MS-B86bl predicts that ZrNi2P2 (I4/mmm) has a D(E) averaged from about 0.2 eV below to about 0.2 eV above E_F of 0.331 states/eV per atom. LDA predicts that MgSrF2 (R-3m) has a D(E) averaged from about 0.2 eV below to about 0.2 eV above E_F of 0.268 states/eV per atom, a ⟨v_F⟩ of 5.892 10⁵ m/s, a G_H of 18.86 GPa, a Young's modulus (Voigt–Reuss–Hill average) of 50.58 GPa, a C11 of 69.49 GPa and a C12 of 43.48 GPa. PBEsol predicts that tetragonal MgPb2BaO (P4/mmm, No. 123) has a D(E) averaged from about 0.2 eV below to about 0.2 eV above E_F of 0.393 states/eV per atom, a G_H of 22.73 GPa, a Young's modulus (Voigt–Reuss–Hill average) of 58.81 GPa, a C11 of 87.30 GPa, a C12 of 28.19 GPa and a C13 of 18.31 GPa. LDA gives orthorhombic MoTa (Imma, No. 74) a D(E) averaged from about 0.2 eV below to about 0.2 eV above E_F of 0.587 states/eV per atom and a ⟨v_F⟩ of 6.292 10⁵ m/s. PBEsol gives orthorhombic Al2PdZr (Cmcm, No. 63) a D(E) averaged from about 0.2 eV below to about 0.2 eV above E_F of 0.431 states/eV per atom, a G_H of 68.25 GPa, a Young's modulus (Voigt–Reuss–Hill average) of 175.5 GPa, a Poisson's ratio (Voigt–Reuss–Hill average) of 0.286, a longitudinal acoustic velocity (polycrystalline average) of 6.047 km/s and an aggregate shear-wave velocity V_S of 3.312 km/s. BEEF-vdW predicts that orthorhombic AgAu5 (Cmmm, No. 65) has a D(E) averaged from about 0.2 eV below to about 0.2 eV above E_F of 0.294 states/eV per atom. PBEsol predicts that orthorhombic IrRu5CrTi (Amm2, No. 38) has a D(E) averaged from about 0.2 eV below to about 0.2 eV above E_F of 1.024 states/eV per atom. PBEsol predicts that tetragonal Fe4Mo (I4/m, No. 87) has a D(E) averaged from about 0.2 eV below to about 0.2 eV above E_F of 0.731 states/eV per atom, a spin polarization around the Fermi energy of 9.03 %, a G_H of 97.83 GPa, a Young's modulus (Voigt–Reuss–Hill average) of 257.2 GPa, a C11 of 351.6 GPa and a C12 of 146.9 GPa. LDA (VWN) predicts that tetragonal InSc2LaN4 (P4/mmm, No. 123) has a D(E) averaged from about 0.2 eV below to about 0.2 eV above E_F of 0.169 states/eV per atom. r2SCAN+SOC predicts that monoclinic BiAgKCl6 (C2, No. 5) (remark: doubtful: the average over energy may be far from the value at the Fermi level itself, and can even change the other way) has a D(E) averaged from about 0.2 eV below to about 0.2 eV above E_F of 0.603 states/eV per atom. rev-vdW-DF2 gives monoclinic CuTa2 (P2_1/m, No. 11) a D(E) averaged from about 0.2 eV below to about 0.2 eV above E_F of 0.946 states/eV per atom. r2SCAN gives CaCo2GeP (I4mm) a D(E) averaged from about 0.2 eV below to about 0.2 eV above E_F of 0.588 states/eV per atom, an unscreened plasma energy averaged over polarisation directions of 3.670 eV, an intraband plasma energy for polarisation parallel to the basal plane of 3.339 eV, an ω_p ∥ c of 4.255 eV, a directionally averaged resistivity–mean free path product of 15.09 10⁻¹⁶ Ω m² and a ρλ perpendicular to the c-axis of 16.21 10⁻¹⁶ Ω m². r2SCAN predicts that NiPdAg4 (Pmmm) has a D(E) averaged from about 0.2 eV below to about 0.2 eV above E_F of 0.461 states/eV per atom. r2SCAN+SOC gives orthorhombic Ga2PdLaSi (Imm2, No. 44) a D(E) averaged from about 0.2 eV below to about 0.2 eV above E_F of 0.247 states/eV per atom. LAK gives Pt2PdSi (Fmmm) a D(E) averaged from about 0.2 eV below to about 0.2 eV above E_F of 0.229 states/eV per atom. r2SCAN+D3(BJ)-ATM predicts that trigonal InVHfN (P-3m1, No. 164) has a D(E) averaged from about 0.2 eV below to about 0.2 eV above E_F of 0.415 states/eV per atom. vdW-DF3-opt1 predicts that ZrIr2Zn (P4/mmm) (-0.75% biaxial strain in the (110) plane) has a D(E) averaged from about 0.2 eV below to about 0.2 eV above E_F of 0.223 states/eV per atom, a ⟨v_F⟩ of 5.778 10⁵ m/s, an energy relative to the unstrained structure of 2.387 meV/atom and an average of the two in-plane principal stresses (tension taken as positive) of -3.182 GPa. r2SCAN-L predicts that tetragonal ZnRh2B2 (I4/mmm, No. 139) has a D(E) averaged from about 0.2 eV below to about 0.2 eV above E_F of 0.251 states/eV per atom. r2SCAN gives cubic InCu2Ta (Fm-3m, No. 225) ((110) in-plane biaxial strain of +2%) a D(E) averaged from about 0.2 eV below to about 0.2 eV above E_F of 0.443 states/eV per atom, a ⟨v_F⟩ of 3.866 10⁵ m/s, an energy relative to the unstrained structure of 8.266 meV/atom and an average of the two in-plane principal stresses (tension taken as positive) of 4.317 GPa. r2SCAN gives hexagonal Pt (P6_3/mmc, No. 194) a D(E) averaged from about 0.2 eV below to about 0.2 eV above E_F of 1.646 states/eV per atom and a ⟨v_F⟩ of 3.592 10⁵ m/s. PBEsol predicts that hexagonal InV4C2As (P-6m2, No. 187) has a D(E) averaged from about 0.2 eV below to about 0.2 eV above E_F of 0.624 states/eV per atom, a G_H of 119.1 GPa, a Young's modulus (Voigt–Reuss–Hill average) of 295.3 GPa, a C11 of 330.7 GPa, a C12 of 99.70 GPa and a C13 of 130.8 GPa. rSCAN predicts that tetragonal InTi3 (I4/mmm, No. 139) (+2% strain applied along the [001] axis) has a D(E) averaged from about 0.2 eV below to about 0.2 eV above E_F of 0.823 states/eV per atom and a ⟨v_F⟩ of 2.733 10⁵ m/s. v2-sregTM predicts that CoPd5 (Cmmm) has a D(E) averaged from about 0.2 eV below to about 0.2 eV above E_F of 1.218 states/eV per atom, a spin polarization around the Fermi energy of -51.82 % and a largest local spin magnetic moment μ_spin of 2.214 μB. HSE06+D3(BJ) gives trigonal Nb2HfS6 (P-31m, No. 162) a D(E) averaged from about 0.2 eV below to about 0.2 eV above E_F of 0.382 states/eV per atom.